| formula | symmetry | case | theory | remark | relative energy vs. the Pm-3m polymorph [meV per atom] |
|---|---|---|---|---|---|
| tetragonal PTO | - | - | TPSS | - | -7.95 |
| yttrium orthoaluminate | #167 | - | MACE-MPA-0 (machine-learned potential) | - | -93.19 |
| tetragonal perovskite BTO | - | - | rigid-ion Morse (force field) | - | 0.00 |
| bcc Si | Im-3m | - | SCC-DFTB (tight binding) | doubtful: it includes the strain energy of another functional's geometry | 524.8 |
| cubic PbHfO3 | Pm-3m | started as Pmmm | r²SCAN | - | 0.00 |
| SZO | #74 | - | MACE-MPA-0+D3(BJ) (machine-learned potential) | - | -56.47 |